Task: estimate the SevenNet-0 (machine-learned potential) result for a (10-10)-oriented surface of Pd6AlSn2 (P-62m) (12.1 Å slab).
Answer: surface energy per unit area 1.03 J/m2

Task: estimate the SOGGA result for a (100)-oriented surface of BaPd5Ga2 (Immm) (9.9 Å slab) (remark: doubtful: it includes the strain energy of another functional's geometry).
Answer: surface energy per unit area 1.22 J/m2

Q: What does DFT-PBEsol give for a (100)-oriented surface of Zr2Te (C2/m) (15.2 Å slab)?
A: The surface energy per unit area is 0.90 J/m2.

Task: estimate the DFT-PBEsol result for a (100)-oriented surface of YScCu (P4/nmm) (11.1 Å slab).
Answer: surface energy per unit area 1.33 J/m2

Task: estimate the r²SCAN+SOC result for a (100)-oriented surface of Ti2RhSi2 (P4/mbm) (12.2 Å slab).
Answer: surface energy per unit area 2.34 J/m2

Task: estimate the DFT-HSE06 result for a (001)-oriented surface of Pd2InSb (P2_1/c) (15.4 Å slab) (remark: doubtful: it includes the strain energy of another functional's geometry).
Answer: surface energy per unit area 1.20 J/m2

Q: What does PET-MAD-S 1.6 (machine-learned potential) give for a (10-11)-oriented surface of SrMg2F6 (P-31m) (13.6 Å slab)?
A: The surface energy per unit area is 0.62 J/m2.

Task: estimate the optB88-vdW result for the (101) surface of Nb5Ir4Rh (P4/mmm) (11.2 Å film) (remark: doubtful: it includes the strain energy of another functional's geometry).
Answer: surface energy per unit area 2.91 J/m2

Q: What does PET-OMat-S (machine-learned potential) give for a (100)-oriented surface of HoRh2B2C (I4/mmm) (3.7 Å slab) (remark: not the ground state)?
A: The surface energy per unit area is 1.66 J/m2.

Q: What does DFT-PBEsol give for the (11-20) surface of ScTe (P63/mmc) (8.1 Å film)?
A: The surface energy per unit area is 0.79 J/m2.

Task: estimate the optB88-vdW result for a (001)-oriented surface of CaIn2Ir4Sn4 (I-42m) (9.6 Å slab) (remark: doubtful: it includes the strain energy of another functional's geometry).
Answer: surface energy per unit area 1.41 J/m2

Q: What does HISS give for a (010)-oriented surface of In4GaAsSb4 (Imm2) (9.0 Å slab) (remark: doubtful: it includes the strain energy of another functional's geometry)?
A: The surface energy per unit area is 0.50 J/m2.

Task: estimate the PET-MAD-S 1.6 (machine-learned potential) result for a (010)-oriented surface of PtPdSi2 (P2_1/m) (5.3 Å slab).
Answer: surface energy per unit area 1.49 J/m2

Q: What does r²SCAN+D3(BJ) give for a (100)-oriented surface of Hf2Ti4In3 (C2/m) (6.9 Å slab)?
A: The surface energy per unit area is 2.04 J/m2.

Q: What does DFT-HSE06 give for the (100) surface of PdAl3 (Pnma) (13.4 Å film) (remark: doubtful: it includes the strain energy of another functional's geometry)?
A: The surface energy per unit area is 1.52 J/m2.

Task: estimate the PET-OMat-S (machine-learned potential) result for a (010)-oriented surface of Sc3Hf2ZrN6 (C2/m) (9.5 Å slab).
Answer: surface energy per unit area 2.64 J/m2

Q: What does vdW-DF-C09 give for a (101)-oriented surface of Zr2PdZn2 (P4/mbm) (10.0 Å slab) (remark: doubtful: it includes the strain energy of another functional's geometry)?
A: The surface energy per unit area is 2.26 J/m2.

Q: What does DFT-PBEsol give for a (001)-oriented surface of Ag2Cu3Al2 (C2/m) (20.8 Å slab)?
A: The surface energy per unit area is 1.26 J/m2.

Q: What does DFT-PBEsol give for a (10-10)-oriented surface of SrMg2Ag2Sn2 (R-3m) (4.1 Å slab)?
A: The surface energy per unit area is 0.90 J/m2.

In the lab, ZnTe (F-43m) shows a surface energy of 0.56 J/m² ((110) face, fracture energy, fracture experiments).
Task: estimate the PET-MAD-S 1.6 (machine-learned potential) result for a (100)-oriented surface of zinc telluride (P4_2/mnm) (14.8 Å slab).
Answer: surface energy per unit area 0.21 J/m2

Q: What does DFT-r2SCAN give for a (010)-oriented surface of InGa2P2Sb (Imm2) (10.3 Å slab)?
A: The surface energy per unit area is 0.66 J/m2.

Task: estimate the PET-MAD-S 1.6 (machine-learned potential) result for the (110) surface of Zr2AuB2 (Cmmm) (6.1 Å film).
Answer: surface energy per unit area 2.57 J/m2

Q: What does PET-OMat-S (machine-learned potential) give for a (100)-oriented surface of BeAg2SnSe4 (I-4) (8.8 Å slab)?
A: The surface energy per unit area is 0.49 J/m2.

Q: What does DFT-HSE06 give for the (110) surface of La2AgAs (Cmcm) (8.0 Å film) (remark: doubtful: it includes the strain energy of another functional's geometry)?
A: The surface energy per unit area is 0.90 J/m2.

Task: estimate the DFT-HSE06 result for a (100)-oriented surface of SrFeO2Cl (C2/m) (9.5 Å slab) (remark: not the ground state).
Answer: surface energy per unit area 0.77 J/m2

Q: What does DFT-r2SCAN give for the (10-10) surface of Hf3Pt2NiAl3 (P-62m) (12.2 Å film)?
A: The surface energy per unit area is 2.22 J/m2.

Q: What does SOGGA give for a (10-10)-oriented surface of Zr3Au3Cu2 (P-62m) (17.8 Å slab) (remark: doubtful: it includes the strain energy of another functional's geometry)?
A: The surface energy per unit area is 1.91 J/m2.

Q: What does DFT-PBEsol give for a (100)-oriented surface of Pb4SnSe5 (Immm) (6.4 Å slab)?
A: The surface energy per unit area is 0.57 J/m2.

Q: What does PET-OMat-S (machine-learned potential) give for the (100) surface of NiSe (P42/mnm) (9.6 Å film)?
A: The surface energy per unit area is 0.33 J/m2.

Q: What does DFT-PBEsol give for the (101) surface of Mg2Y3Sc (P4/mmm) (13.9 Å film) (remark: doubtful: the cells may differ in a second way, such as a distortion that only some of them made, so their differences needn't come from the stated change)?
A: The surface energy per unit area is 1.07 J/m2.

Q: What does DFT-PBEsol give for a (110)-oriented surface of Ag7Cu (P4/mmm) (10.1 Å slab)?
A: The surface energy per unit area is 1.14 J/m2.

Task: estimate the DFT-PBEsol result for a (001)-oriented surface of Ca3RhSn3 (C2/m) (14.2 Å slab).
Answer: surface energy per unit area 0.78 J/m2